DFT results

| Formula | Space group | Theory | Calculated least direct gap [eV] | Calculated band gap with spin-orbit coupling [eV] |
|---|---|---|---|---|
| ZrPdSn | F-43m | HSE06 | 1.45 | 0.63 |